Calculated properties

Fr2KScCl6 (Fm-3m) by HSE06 hybrid DFT → calculated energy gap 5.69 eV
intermetallic TaFeNi2 (P4/mmm, No. 123) by r2SCAN meta-GGA → avg. Bader vol. (Ta) 12.8 Å³, avg. Bader vol. (Fe) 11.6 Å³, avg. Bader vol. (Ni) 12.2 Å³
Ba2 Cd1 F2 Te2 (P-4m2, No. 115) by r2SCAN+rVV10 → volume per atom 27.9 A^3/atom
potassium sodium molybdenum oxide KNa3MoO5 (C2/m, No. 12) by r2SCAN meta-GGA → conduction-band density-of-states effective mass 9.8 m_0, effective density of states in the conduction band at 300 K 7.7e+20 per cm³, energy separation to the next conduction band 0.01 eV, hole mass 8.0 m_0, hole density-of-states effective mass 9.6 m_0, effective valence band density of states (300 K) 7.5e+20 per cm³
scandium niobium tin carbide Sc2Nb4Sn3C3 (C2/c, No. 15) by r2SCAN meta-GGA → 3d orbital population per Sc atom (occupied states) 1.9, mean energy of the filled scandium 3d states measured from the Fermi level -2.69 eV, 4d orbital population per Nb atom (occupied states) 4.1, mean energy of the filled niobium 4d states measured from the Fermi level -3.15 eV, 5s orbital population per Sn atom (occupied states) 1.4, mean energy of the filled tin 5s states measured from the Fermi level -7.82 eV
palladium bismuth antimonide Pd6BiSb2 (P-62m, No. 189) by r2SCAN meta-GGA → G 20.3 GPa, E-modulus 57.9 GPa, ν 0.42, ρ 11.3 g/cm^3, incompressibility K 122 GPa, universal elastic anisotropy index 0.34
barium indium phosphide BaIn2P2 (P21/m, No. 11) by r2SCAN+rVV10 → bulk-to-shear modulus ratio 1.59, longitudinal sound velocity 4.06 km s⁻¹, transverse sound velocity 2.38 km s⁻¹, Debye sound velocity vD 2.63 km s⁻¹, Debye temperature θD 261 K, minimum lattice thermal conductivity 0.54 W/m·K
rubidium thallium tantalum chloride RbTl2TaCl8 (P2/m, No. 10) by HSE06 hybrid DFT → calculated energy gap 2.28 eV